According to HSE06 hybrid DFT, TiNi5 in Cmmm has a calculated Eg of 0.00 eV.

At the HISS level, orthorhombic SrRu2Ga5 in Immm, No. 71 (+4.5% shear strain between [010] and [100]) shows a calculated Eg of 0.00 eV.